Computed values

bare α-Al2O3(0001), ordered monolayer of the phosphonic acid C4H11O3P (R-PO(OH)2 → RPO3H* + H*, R = butyl, H* on a surface anion), 2.56 molecules per nm², 1 per cell | r²SCAN+rVV10 on rev-vdW-DF2 geometries (remark: not checked against measurements; protons moved, so the layer isn't quite the equation's product; includes a rearrangement of the surface) | reaction energy per molecule (from the uncoated surface and the gas, negative if favourable) -4.88 eV
aqueous conversion of [Ge(C6H6O7)(OH)2(H2O)2] (octahedral, singlet, ligand bound by 1 alcohol O and 1 carboxyl O, protonated at carboxyl O ×2) to [Ge(C6H6O7)(OH)2(H2O)] (trigonal bipyramidal, singlet, ligand bound by 1 alcohol O and 1 carboxyl O, protonated at carboxyl O ×2), balanced by liquid water; ligand, in any protonation state: citrate | ωB97M-V/SMD//B3LYP-D4 with 12 explicit outer waters and a learned potential's vibrations (remark: not checked against measurements; unsure by about 10 kJ/mol) | standard Gibbs energy change at 25 °C 2.0 kJ/mol
gaseous SnMe2(OSiH3), name: dimethyl(siloxo)tin | ωB97M-V//ωB97X-D3(BJ) (remark: not checked against measurements) | adiabatic electron affinity 2.21 eV
gas-phase dissociative ionization e⁻ + RhCp(NCMe) → RhCp + MeCN⁺ + 2 e⁻, NCMe: acetonitrile | r²SCAN-D4//ωB97X-D3(BJ) (remark: not checked against measurements) | thermochemical threshold energy at 0 K 13.05 eV
tetragonal (P4mm) KNbO3(001) sandwiched between short-circuited Ir(001) electrodes, 17 cation planes thick, ending in KO, fcc Ir strained to fit the film, abrupt single-domain model | TASK on r²SCAN+rVV10 geometries (remark: the same calculation in r2SCAN+rVV10 missed its lab check; carriers spilled into the film in r2SCAN+rVV10, so barriers and fields reflect a pinned band edge, not the interface; includes any change in the interface's bonding) | change in the electron barrier on polarization switching (pointing away from the electrode minus toward it) 0.62 eV
gas-phase reaction CH3F → CH3 + F | r²SCAN-D4//PBE0-D3(BJ) (remark: not checked against measurements) | reaction enthalpy at 298 K 441.7 kJ/mol
reaction PtF3(g) + e⁻ → PtF2⁺(g) + F⁻(g) + e⁻ | r²SCAN-D4//ωB97X-D3(BJ) (remark: not checked against measurements) | thermochemical threshold energy at 0 K 10.53 eV
isolated neutral He–Mn diatomic system, lowest electronic state found, head-on collision, by centre-of-mass energy | scalar-relativistic r²SCAN (remark: not checked against measurements) | distance of closest approach (at 1000 eV) 0.2177 Å | distance of closest approach (at 3000 eV) 0.1156 Å
bare Ir(111), reaction MoOCl4 → MoOCl3* + Cl* (dissociative adsorption), 1.02 nm² cell | r²SCAN+rVV10 | zero-point correction to the reaction energy (from the separated reactants to the product) 0.01 eV
low-density a-InGaZnO4 (ρ = 5.53 g/cm³), O atom (bonded to 1 In and 3 Zn at 1.95 to 2.18 Å), defect-free, quenched sample 1 | r²SCAN with semicore states (remark: such values missed their lab check; a learned potential made the glass) | quadrupole coupling C_Q of ¹⁷O 2.49 MHz
an N vacancy near the interface of pseudomorphic Al0.25Ga0.75N on GaN(0001), 1.6 Å into the GaN from interface 1, the Ga face, (0001), of GaN against Al0.25Ga0.75N, at a site bonded to 4 Ga | HSE06 (remark: one site in one model; this method missed its lab check) | vertical level above valence band of GaN (charge +1 to 0) 3.73 eV | relaxation energy after the vertical transition (charge +1 to 0) 0.65 eV | vertical level above valence band of GaN (charge 0 to +1) 2.26 eV | relaxation energy after the vertical transition (charge 0 to +1) 0.82 eV | mass-weighted displacement ΔQ between the charge states (+1/0) 3.2 amu^½ Å
H-adsorbed InP(110) (θ = 10.9 H/nm², initially adsorbate-free surface), reaction H(g) → H(surface), 1.47 nm² cell | RPBE//r²SCAN+rVV10 (remark: r2SCAN+rVV10 missed its lab check on metals; a rebuilt layer, which a real surface needn't reach) | mean reaction energy (from zero up to this coverage) -2.26 eV
amorphous Si3N4 surface with 4.3 NH2 nm⁻² and 4.3 NH nm⁻², reaction Mo(CO)6 → Mo(CO)5* + CO at a full inhibitor layer of benzotriazole (bound by benzotriazole + NH2* → C6H4N3* + NH3; 3.4 per nm²), 1.16 nm² cell, gas at 10 Pa | transition-state theory on optB88-vdW//r²SCAN+rVV10 (remark: not checked against measurements; a higher saddle may lie on the way; from a constrained structure, not a true saddle; its edge-sharing tetrahedra may be unusually reactive; one patch of a glass that a learned potential made; the constraint may raise the top; the slab has a lower form; with estimated vibrations) | log10 of the rate constant of the reaction from the adsorbed state in s⁻¹ (250 °C) -20.5
Al2Ti in Cmmm, with the a axis shorter than b | RPBE + defect scattering theory (remark: not checked against measurements) | residual resistivity per at.% of excess Al (dilute limit, with Al on Ti's site as the compensating defect) 40.1 μΩ cm
otherwise H-covered Si(001)-2×1, reaction BH2* + H* → BH* + H2(g) (elimination from an adsorbed fragment; the group's H leaves with the other site's H) at the two atoms of one dimer (Si-BH2 and Si-H), 2.36 nm² cell | ωB97M-V//r²SCAN+rVV10 (remark: not checked against measurements) | activation barrier 3.15 eV
clean CoSi2(111) surface with Si–Co–Si trilayer termination, W atom (in F5W; bonded to 5 F, and to Co of the surface) of reacted WF6 (split into F5W (on Co and Si) and F (on Si)), coverage 0.91 per nm² | r²SCAN on r²SCAN+rVV10 geometries (remark: other products may be lower) | Bader charge of W (ground state) 2.31 e | Bader charge of W (with the core hole, counting its charge) 1.92 e | adsorbate's gain of Bader electrons with the core hole (which overstates the charge transfer) 1.24
dissociative attachment process e + FeF(CO) → F⁻ + Fe(CO) in the gas phase | CCSD(T)//ωB97X-D3(BJ) (remark: not checked against measurements; a ground state's spin is unsure) | thermochemical threshold energy at 0 K 2.49 eV
wurtzite ZnO in P6_3mc, Li_Zn center, in its lowest form at each charge | r2SCAN (remark: not checked against measurements) | lowest principal value of the elastic dipole (positive if it expands the crystal) (charge -1, Fermi level at the valence band top) -4.0 eV | middle principal value of the elastic dipole (positive if it expands the crystal) (charge -1, Fermi level at the valence band top) -4.0 eV | highest principal value of the elastic dipole (positive if it expands the crystal) (charge -1, Fermi level at the valence band top) -3.5 eV
hexagonal BN, Mn_B center, with the pure elements as reservoirs | rev-vdW-DF2 with HSE06 band edges (remark: not converged with the cell's size; not checked against measurements) | formation energy with Fermi level in mid gap 5.53 eV | most stable charge with Fermi level in mid gap 0.00 e
SiO2(101) (α-cristobalite, 4.9 single silanols/nm²), band of the O-H stretch of weakly hydrogen-bonded OH bonded to Hf and Si (one mode per cell) at the reacting site after the step Hf-O-H* + HfCl4 → Hf-O-HfCl3* + HCl (earlier: HfCl4 binds at O-H and loses Cl as HCl, then H2O replaces the grafted group's Cl with OH, releasing HCl (three times)), 1.6 nm² cell | PBEsol (remark: not checked against measurements; the product may have lower forms) | infrared intensity (per cell, field normal to the surface) 23 km/mol
one Pt atom on a free-standing trigonal-prismatic (1H) MoS2 monolayer with two adjacent S top-bottom pairs missing, where it lands, in a periodic sheet of 77 atoms | r²SCAN+rVV10 | highest filled level relative to the vacuum (on the atom's side) -5.74 eV | lowest empty level relative to the vacuum (on the atom's side) -5.10 eV
gaseous Pb(OH)4, name: tetrahydroxolead | ωB97M-V//ωB97X-D3(BJ) | O 2p share of the extra electron's orbital in the relaxed anion 50 % | Pb 6s share of the extra electron's orbital in the relaxed anion 30 % | Pb 6p share of the extra electron's orbital in the relaxed anion 12 % | root-mean-square radius of the extra electron's orbital in the relaxed anion 2.1 Å
3C-SiC, K_C center | r2SCAN (remark: the spin is unsure) | local moment on the K atom (charge 0, in its PAW sphere) 0.02 μB
monolayer GaS on a polar monolayer of CuInP2S6, √3×√3 on 1×1 cells, rotated by 30°, the polar layer strained to fit, the polar layer's dipole towards GaS, which lies on its side with the Cu | r²SCAN+rVV10 (remark: not checked against measurements) | interlayer binding energy 16.67 meV/Å² | interlayer spacing between the facing atomic planes 3.170 Å | electrostatic potential step (vacuum above minus below) 0.573 V | electron transfer from the polar layer to GaS -0.49 ×10¹² cm⁻²
gas-phase dissociative ionization e⁻ + AlMe(SiMe3) → Al(SiMe3) + CH3⁺ + 2 e⁻ | PBE0-D3(BJ)//ωB97X-D3(BJ) (remark: not checked against measurements) | thermochemical threshold energy at 0 K 12.31 eV
Gd-doped wurtzite AlN with Gd on 16.7% of cation sites, stress-free, one quasi-random Al40Gd8N48 cell | r²SCAN+rVV10 | static permittivity perpendicular to c (at fixed strain) 9.41 | static permittivity along c (at fixed strain) 11.41
rock-salt ZrN in Fm-3m, r2SCAN structure | r2SCAN | mean Fermi velocity 10.8 ×10⁵ m/s
TaN(100) (cubic, clean, distorted), surface Ta atom (bonded to 5 N, and to Cl of the adsorbate; 0.5 Å below the adsorbate-free surface's top heavy atom) beside reacted SiMe3Cl (split into C3H9Si (on Ta) and Cl (on Ta)), coverage 0.65 per nm² | r²SCAN ΔSCF on r²SCAN+rVV10 geometries (remark: its lab check passed, but had no case like this; the thin slab distorts; the surface is metastable, as it has a lower form; the slab is probably too thin, so it may be 0.4 eV off; its calibration, in a metal, may not carry over; other products may be lower) | core-level Ta 4f7/2 binding energy (from the Fermi level, calibrated to one measured line) 24.05 eV
Al-terminated L12 Al3Sc(100) under a thin melt-quenched SiO2 layer, layer of 38 atoms per nm², mean of 2 samples, 134 Å² surface cell | r2SCAN (remark: a learned potential made the layer) | mean Al-O bond length between added atoms and the substrate 1.88 Å
gas-phase dissociative electron attachment e⁻ + WO(OMe) → W(OMe)⁻ + O | B2GP-PLYP-D3(BJ)//ωB97X-D3(BJ) (remark: not checked against measurements) | thermochemical threshold energy at 0 K 7.19 eV
Cu in Fm-3m, substitutional Hf solute on the Cu site at a coherent (111) twin boundary | r2SCAN | Bader charge of Hf (on the site nearest the fault plane) 1.56 e | distance from Hf to its nearest atom (on the site nearest the fault plane) 2.61 Å | Bader charge of Hf (far from the fault) 1.55 e | distance from Hf to its nearest atom (far from the fault) 2.608 Å | relaxation volume (far from the fault) 10.8 Å³
the aqueous cleavage of the Si-Ge bond of Si(GeH3)F2-GeH3 (a cluster model of SiGe) by F⁻, 3 further explicit waters, etchant at 1 mol/L, associative path | LC-ωPBE-D3(BJ)/SMD//B3LYP-D4 (remark: this method missed its lab check; ωB97M-V's barriers for Ge and SiGe are far above those from measured etch rates) | Gibbs energy barrier at 25 °C (largest rise from the reactants or any minimum reached first) 65.2 kJ/mol | log10 of the Eyring rate per bond in s⁻¹ (25 °C, 1 mol/L of etchant) 1.4